elemental silicon (Si) [Fd-3m], ordered alloy with O substituting for 1 of 16 Si atoms, charge-neutral Si15O supercell, space group Imm2, sheared along [11-2] on the (111) plane, all other stresses zero by r²SCAN (remark: the cell distorts with no load, and only one orientation of that was followed) → strain normal to the plane (at 21% shear strain) -0.1 %, strain normal to the plane (at 24.5% shear strain) -0.3 %, strain normal to the plane (at 28% shear strain) -0.6 %, strain normal to the plane (at 31.5% shear strain) -0.9 %, strain normal to the plane (at 35% shear strain) -1.2 %